{"compound": "monoclinic HfO2(001) on amorphous SiO2", "system": "Si atom (bonded to 3 O at 1.62 to 1.63 Å and 1 Si at 2.60 Å; 1.3 Å from the defect's centre; 3.5 Å into the amorphous SiO2 from the interface) at an O vacancy (charge 0; 3.4 Å into the amorphous SiO2 from the interface) in a stack", "method": "HSE06 ΔSCF", "remark": "atoms' shifts narrowly missed their lab check; one small model of the interface; the frozen core made Si's shifts 12% too large in test molecules", "core-level Si 2p binding-energy shift (relative to the same atom without the defect) [eV]": -0.62}
{"compound": "SiO2 on the basal planes of 4H-SiC", "system": "Si atom (bonded to 3 C at 1.82 to 1.83 Å; 2.1 Å from the defect's centre; 6.1 Å into the 4H-SiC from the interface at the C face (000-1) of 4H-SiC) at a C vacancy (charge +2; 6.4 Å into the 4H-SiC from the interface at the Si face (0001) of 4H-SiC) in a stack", "method": "PBEsol ΔSCF on HSE06 geometries", "remark": "atoms' shifts narrowly missed their lab check; one small model of the interface; the frozen core made Si's shifts 12% too large in test molecules", "core-level Si 2p binding-energy shift (relative to the same atom without the defect) [eV]": 0.98, "initial-state part of the Si 2p shift (relative to the same atom without the defect) [eV]": 1.42, "final-state (screening) part of the Si 2p shift (relative to the same atom without the defect) [eV]": -0.44}
{"compound": "Si4O5N2/Si(001)", "system": "Si atom (bonded to 1 H at 1.47 Å, 1 N at 1.71 Å and 2 Si at 2.33 to 2.35 Å; bonded to the added H; 1.2 Å into the Si from the interface) at interstitial H (charge -1; 0.1 Å into the amorphous Si4O5N2 from the interface) in a stack", "method": "PBEsol ΔSCF on HSE06 geometries", "remark": "atoms' shifts narrowly missed their lab check; one small model of the interface; the frozen core made Si's shifts 12% too large in test molecules", "core-level Si 2p binding-energy shift (relative to the same atom without the defect) [eV]": -1.23, "initial-state part of the Si 2p shift (relative to the same atom without the defect) [eV]": -1.25, "final-state (screening) part of the Si 2p shift (relative to the same atom without the defect) [eV]": 0.02}
{"compound": "SiO2 on Si(001)", "system": "Si atom (bonded to 4 O at 1.60 to 1.63 Å; bonded to the added O; 3.1 Å into the amorphous SiO2 from the interface) at a Si dangling bond (backed by three O) with added OH (charge 0; 2.6 Å into the amorphous SiO2 from the interface) in a stack", "method": "r2SCAN ΔSCF on HSE06 geometries", "remark": "atoms' shifts narrowly missed their lab check; one small model of the interface; the frozen core made Si's shifts 12% too large in test molecules", "core-level Si 2p binding-energy shift (relative to the same atom without the defect) [eV]": 0.52}
{"compound": "amorphous SiO2 on an amorphous InGaZnO4 substrate", "system": "Si atom (bonded to 3 O at 1.62 to 1.65 Å and 1 Si at 2.39 Å; 1.3 Å from the defect's centre; 3.8 Å into the amorphous SiO2 from the interface) at an O vacancy (charge 0; 3.2 Å into the amorphous SiO2 from the interface) in a stack", "method": "r2SCAN ΔSCF on HSE06 geometries", "remark": "atoms' shifts narrowly missed their lab check; one small model of the interface; the frozen core made Si's shifts 12% too large in test molecules", "core-level Si 2p binding-energy shift (relative to the same atom without the defect) [eV]": -0.74}
{"compound": "rhombohedral lanthanum aluminum oxide", "system": "silicon–hydrogen defect pair (Si_{Al}–H_{i}), charge 0, atom: Si with 6 O at 1.72 to 1.84 Å, part of the defect", "method": "HSE06 ΔSCF on r2SCAN geometries", "remark": "such values missed their lab check; the frozen core may make Si's shifts 10 to 20% too large", "core-level Si 2p binding-energy shift (relative to Si on Al's site at charge +1) [eV]": -0.38}
{"compound": "hexagonal La2O3", "space_group": "P-3m1", "system": "Si on La's site next to Sr on La's site, charge 0, atom: Si with 4 O at 1.65 to 1.67 Å, part of the defect", "method": "r2SCAN ΔSCF", "remark": "such values missed their lab check; the frozen core may make Si's shifts 10 to 20% too large", "core-level Si 2p binding-energy shift (relative to Si on La's site at charge +1) [eV]": -0.15, "initial-state part of the Si 2p shift (relative to Si on La's site at charge +1) [eV]": -0.15, "final-state (screening) part of the Si 2p shift (relative to Si on La's site at charge +1) [eV]": 0.00}
{"compound": "amorphous Al2O3 on an amorphous SiO2 substrate", "system": "Si atom (bonded to 3 O at 1.62 to 1.63 Å and 1 Si at 2.44 Å; 1.2 Å from the defect's centre; 5.6 Å into the amorphous SiO2 from the interface) at an O vacancy (charge 0; 4.8 Å into the amorphous SiO2 from the interface) in a stack", "method": "PBEsol ΔSCF on HSE06 geometries", "remark": "atoms' shifts narrowly missed their lab check; one small model of the interface; the frozen core made Si's shifts 12% too large in test molecules", "core-level Si 2p binding-energy shift (relative to the same atom without the defect) [eV]": -0.51, "initial-state part of the Si 2p shift (relative to the same atom without the defect) [eV]": -0.04, "final-state (screening) part of the Si 2p shift (relative to the same atom without the defect) [eV]": -0.47}
{"compound": "pseudomorphic Si0.5Ge0.5 layer on the Si(001) substrate", "system": "Si atom (bonded to 2 Si at 2.37 Å and 1 Ge at 2.56 Å; 2.0 Å from the defect's centre; 0.8 Å into the Si from the interface) at a Si vacancy (charge 0; 0.7 Å into the Si0.5Ge0.5 from the interface) in a stack", "method": "HSE06 ΔSCF", "remark": "atoms' shifts narrowly missed their lab check; one small model of the interface; the frozen core made Si's shifts 12% too large in test molecules", "core-level Si 2p binding-energy shift (relative to the same atom without the defect) [eV]": 0.18}
{"compound": "HfO2/SiO2/strained-Si0.5Ge0.5(001) stack (Si in-plane lattice parameter)", "system": "Si atom (bonded to 4 Si at 2.35 to 2.37 Å; 2.8 Å from the defect's centre; 7.4 Å into the Si0.5Ge0.5 from the Si0.5Ge0.5/SiO2 interface at the channel's upper face) at interstitial H (charge -1; 7.2 Å into the Si0.5Ge0.5 from the Si0.5Ge0.5/SiO2 interface at the channel's upper face) in a stack", "method": "HSE06 ΔSCF", "remark": "atoms' shifts narrowly missed their lab check; one small model of the interface; the alloy is an ordered stand-in; the frozen core made Si's shifts 12% too large in test molecules", "core-level Si 2p binding-energy shift (relative to the mean line inside the Si0.5Ge0.5 without the defect) [eV]": -0.29}
{"compound": "Si2N2O/Si(001)", "system": "Si atom (bonded to 1 O at 1.67 Å, 2 N at 1.73 to 1.77 Å and 1 Si at 2.36 Å; 1.3 Å from the defect's centre; 1.1 Å into the amorphous Si2N2O from the interface) at an O vacancy (charge 0; 0.5 Å into the amorphous Si2N2O from the interface) in a stack", "method": "HSE06 ΔSCF", "remark": "atoms' shifts narrowly missed their lab check; one small model of the interface; the frozen core made Si's shifts 12% too large in test molecules; includes this model's interface dipole", "core-level Si 2p binding-energy shift (relative to the mean line inside the Si without the defect) [eV]": 2.31}
{"compound": "Si0.75Ge0.25(001) with a pseudomorphic Si overlayer", "system": "Si atom (bonded to 1 H at 1.67 Å, 3 Si at 2.34 Å and 1 Ge at 2.59 Å; bonded to the added H; 7.8 Å into the Si0.75Ge0.25 from the other interface) at interstitial H (charge -1; 7.7 Å into the Si0.75Ge0.25 from the interface) in a stack", "method": "HSE06 ΔSCF", "remark": "atoms' shifts narrowly missed their lab check; one small model of the interface; the frozen core made Si's shifts 12% too large in test molecules", "core-level Si 2p binding-energy shift (relative to the mean line inside the Si0.75Ge0.25 without the defect) [eV]": -0.42}
{"compound": "HfO2/SiO2 bilayer on (001) silicon", "system": "Si atom (bonded to 1 F at 1.60 Å, 1 O at 1.62 Å and 2 Si at 2.33 to 2.34 Å; bonded to the added F; 0.5 Å into the Si from the Si/SiO2 interface at the channel's lower face) at a Si dangling bond (backed by two Si and one O) with added F (charge 0; 0.1 Å into the amorphous SiO2 from the Si/SiO2 interface at the channel's lower face) in a stack", "method": "r2SCAN ΔSCF on HSE06 geometries", "remark": "atoms' shifts narrowly missed their lab check; one small model of the interface; the frozen core made Si's shifts 12% too large in test molecules", "core-level Si 2p binding-energy shift (relative to the same atom without the defect) [eV]": 0.84}
{"compound": "film of SiO2 on (001) Si0.75Ge0.25 fully strained to Si", "system": "Si atom (bonded to 3 Si at 2.33 to 2.34 Å and 1 Ge at 2.37 Å; 2.6 Å from the defect's centre; 8.9 Å into the Si0.75Ge0.25 from the interface) at interstitial H (charge -1; 8.9 Å into the Si0.75Ge0.25 from the interface) in a stack", "method": "r2SCAN ΔSCF on HSE06 geometries", "remark": "atoms' shifts narrowly missed their lab check; one small model of the interface; the alloy is an ordered stand-in; the frozen core made Si's shifts 12% too large in test molecules", "core-level Si 2p binding-energy shift (relative to the mean line inside the Si0.75Ge0.25 without the defect) [eV]": -0.52}
{"compound": "SiO2 on Si3N4", "system": "Si atom (bonded to 4 N at 1.69 to 1.90 Å; 4.9 Å from the defect's centre; 2.4 Å into the amorphous Si3N4 from the interface) at a Si dangling bond (backed by three N) with Al in place of the Si (charge 0; 1.8 Å into the amorphous Si3N4 from the interface) in a stack", "method": "r2SCAN ΔSCF on HSE06 geometries", "remark": "atoms' shifts narrowly missed their lab check; one small model of the interface; the frozen core made Si's shifts 12% too large in test molecules", "core-level Si 2p binding-energy shift (relative to the mean line inside the amorphous Si3N4 without the defect) [eV]": 0.95}
{"compound": "4H-silicon carbide", "system": "substitutional calcium impurity at the silicon site, 4H polytype, charge -2, on the Si site with 4 C at 1.88 to 1.89 Å, atom: Si with 4 C at 1.79 to 1.93 Å, 3.1 Å from the defect", "method": "r2SCAN ΔSCF", "remark": "such values missed their lab check; the frozen core may make Si's shifts 10 to 20% too large", "core-level Si 2p binding-energy shift (relative to the same site in the perfect crystal) [eV]": -1.02, "core-level Si 2p binding-energy shift (relative to the mean over Si's sites in the perfect crystal) [eV]": -1.00, "initial-state part of the Si 2p shift (relative to the same site in the perfect crystal) [eV]": -1.02, "final-state (screening) part of the Si 2p shift (relative to the same site in the perfect crystal) [eV]": 0.00}
{"compound": "HfO2/SiO2/strained-Si0.75Ge0.25(001) stack (Si in-plane lattice parameter)", "system": "Si atom (bonded to 2 Si at 2.35 to 2.37 Å, 1 Ge at 2.39 Å and 1 Sb at 2.56 Å; bonded to the added Sb; 1.8 Å into the Si0.75Ge0.25 from the Si0.75Ge0.25/SiO2 interface at the channel's upper face) at a Si dangling bond (backed by one Ge, one O and one Si) with Sb in place of the Si (charge 0; 0.3 Å into the Si0.75Ge0.25 from the Si0.75Ge0.25/SiO2 interface at the channel's upper face) in a stack", "method": "HSE06 ΔSCF", "remark": "atoms' shifts narrowly missed their lab check; one small model of the interface; the alloy is an ordered stand-in; the frozen core made Si's shifts 12% too large in test molecules", "core-level Si 2p binding-energy shift (relative to the same atom without the defect) [eV]": 0.05}
{"compound": "cubic yttrium(III) oxide", "system": "fluorine–silicon defect pair (F_{O}–Si_{Y}), charge +2, on the Y site with 6 O at 2.25 to 2.33 Å, atom: Si with 4 O at 1.68 to 1.69 Å, part of the defect", "method": "PBEsol ΔSCF on r2SCAN geometries", "remark": "such values missed their lab check; the frozen core may make Si's shifts 10 to 20% too large", "core-level Si 2p binding-energy shift (relative to Si on Y's site at charge +1) [eV]": 0.22}
{"compound": "silicon", "system": "sulfur–nickel defect pair (S_{Si}–Ni_{i}), charge +2, atom: Si with 3 Si at 2.35 to 2.36 Å and 1 S at 2.36 Å, 2.4 Å from the defect", "method": "HSE06 ΔSCF on r2SCAN geometries", "remark": "such values missed their lab check; one k-point can split like atoms by about 0.3 eV; the frozen core may make Si's shifts 10 to 20% too large", "core-level Si 2p binding-energy shift (relative to the perfect crystal) [eV]": 1.55}
{"compound": "Hf0.5Zr0.5O2 (orthorhombic, (100) orientation) on SiO2 (amorphous)", "system": "Si atom (bonded to 4 O at 1.58 to 1.70 Å; 1.0 Å from the defect's centre; 1.0 Å into the amorphous SiO2 from the interface) at an O vacancy with added 2 H (charge +2; 0.7 Å into the amorphous SiO2 from the interface) in a stack", "method": "PBEsol ΔSCF on HSE06 geometries", "remark": "atoms' shifts narrowly missed their lab check; one small model of the interface; the alloy is an ordered stand-in; includes a wider rearrangement of the stack; the frozen core made Si's shifts 12% too large in test molecules", "core-level Si 2p binding-energy shift (relative to the same atom without the defect) [eV]": 0.62, "initial-state part of the Si 2p shift (relative to the same atom without the defect) [eV]": 0.52, "final-state (screening) part of the Si 2p shift (relative to the same atom without the defect) [eV]": 0.10}